First-principles data

SCAN run on NaAlPb2O6 in R3, No. 146 finished: mean atomic volume = 12.1 Å³/atom